Simulation summary

Rb₃V₂F₉ (#194) | PBE+U | largest spin moment on one atom: 1.890 μB